DFT results

Task: estimate the r²SCAN+D3(BJ)-ATM result for a neutral N interstitial (N_i) in Ta4CN (C2/m) (supercell size: 36 atoms, reference: pure elements) (remark: doubtful: it includes the strain energy of another functional's geometry).
Answer: ΔE_f -1.30 eV

Task: estimate the PET-OMat-S (machine-learned potential) result for neutral antisite Sc on the Ir sublattice (ScIr) in B2 IrSc (Pm-3m) (32-atom simulation cell, Ir-rich chemical potentials).
Answer: ΔE_f 4.26 eV

Task: estimate the PET-MAD-S 1.6 (machine-learned potential) result for a neutral Mg vacancy (4-fold site) in CaMg2AsSb (P3m1) (45-atom cell, from the pure elements).
Answer: ΔE_f 2.54 eV

Task: estimate the MACE-MPA-0 (machine-learned potential) result for a neutral Rb vacancy in RbKSe5 (Cm) (28-atom cell, from the pure elements).
Answer: ΔE_f 2.30 eV

Task: estimate the r²SCAN+D3(BJ) result for a neutral S vacancy (site 7 of 7) in Mg4Zn4S7Se (Pm) (32-atom cell, from the pure elements) (remark: doubtful: it includes the strain energy of another functional's geometry).
Answer: ΔE_f 4.78 eV

Task: estimate the r²SCAN+D3(BJ) result for a neutral vacancy on the Mo sublattice (VMo) in Al4CuMo (I4/mmm) (supercell size: 24 atoms, reference: pure elements).
Answer: ΔE_f 3.90 eV

Task: estimate the optB88-vdW result for a neutral vacancy on the B sublattice (VB) in AlB2-type niobium diboride (P6/mmm) (24-atom simulation cell, Nb-rich chemical potentials) (remark: doubtful: it includes the strain energy of another functional's geometry).
Answer: ΔE_f -0.75 eV

Q: What does DFT-LDA give for a neutral N vacancy (site 2 of 2) in Y3Zr2N4 (P-3m1) (36-atom cell, from the pure elements) (remark: doubtful: it includes the strain energy of another functional's geometry)?
A: The ΔE_f is 4.26 eV.